DFT results

[r²SCAN] Co2Pt2Cu3 in C2/m: density of states within about 0.2 eV of the Fermi level = 0.606 states/eV per atom, spin polarisation near the Fermi level = -47.93 %, largest spin moment on one atom = 2.059 μB
[PBEsol] La4AlSbSe2 in P2/m: volume = 29.9 Å³ per atom